Formula  Symmetry  Case  Functional  Remark  Result  observed
orthorhombic MgSiN₂  Pna2₁, orthorhombic  substitutional O on the N site (O_N) (site 1 of 2), 1/16 substitution  PBE  -  calculated maximum gap around the Fermi energy 3.631 eV; calculated HOMO-LUMO energy gap ΔEHL 0.000 eV  undoped MgSiN2 (Pna21): band gap = 5.6 eV (X-ray emission and absorption)
L12 PtNi₃(1 1 1)  -  4.2 Å slab  PBE  doubtful: it includes the strain energy of another functional's geometry  surface energy γ 1.71 J/m^2  -
hexagonal TiGe(0001)  P6₃/mmc, hexagonal  12.7 Å slab  PET-OMat-S (machine-learned potential)  -  surface energy γ 1.15 J/m^2  -
rhombohedral ZrTaC₂(10-10)  R-3m, rhombohedral  5.6 Å slab  PBEsol  -  WF 4.12 eV  -
beta-CuCl(10-10)  -  9.9 Å slab  PBEsol  doubtful: the cells may differ in a second way, such as a distortion that only some of them made, so their differences needn't come from the stated change  electron affinity χ 3.97 eV  -
ordered W₀.₄Mo₀.₆  -  (100) thin film, ~13 Å thick ({211} of the parent cubic lattice)  PBE  -  electronic density of states near the Fermi level (within about 0.2 eV) 0.736 states/eV per atom  -
GaBN2  P3m1  -  PBEsol  -  length of lattice vector a 2.873 angstrom; unit cell dimension c 4.784 angstrom; mass per unit volume 5.269 g/cm³; mean nearest-neighbor separation 1.651 angstrom; average distance from N to the nearest atom 1.622 angstrom  -
orthorhombic ordered W₀.₅Mo₀.₅Si₂(1 1 0)  Cmme, orthorhombic  3.9 Å slab  WC  -  WF 5.04 eV  -
TlF-I  P4/nmm  sheet, 1 layer  LDA  -  electron affinity χ 2.56 eV  -
orthorhombic ordered W₀.₂₅Mo₀.₇₅Te₂  Pmm2, orthorhombic  neutral antisite Mo on the Te sublattice (Mo_Te) (site 2 of 4), 24-atom cell, μi = μi(pure element)  rVV10  -  defect formation energy 3.85 eV  -
tetragonal MgZn₂HgTe₄  I-42m, tetragonal  -  PBE  -  electron effective mass 0.09 m₀  -
alpha-cristobalite SiO2  P41212  (001) surface, 7.1 Å film  PBE  -  ionization energy 8.09 eV  SiO2 (amorphous): ionisation energy = 9.4 eV
tetragonal scheelite BiVO₄(0 0 1)  I4₁/a, tetragonal  5.8 Å slab  LDA+U  -  ionization energy 7.27 eV  -
trigonal ZrV₂O₆H₂  P-3m1, trigonal  two-dimensional structure, 1 monolayer  PBE+D3(BJ)  -  enthalpy of formation -1.91 eV/atom  -
CaZn2AsBi  P3m1  neutral Zn vacancy (4-fold site), 30-atom cell, from the pure elements  PBE  -  defect formation energy 0.26 eV  -
orthorhombic ordered CdS₀.₈Se₀.₂(1 0 0)  Imm2, orthorhombic  6.2 Å slab  PBEsol  -  electron affinity χ 4.13 eV  -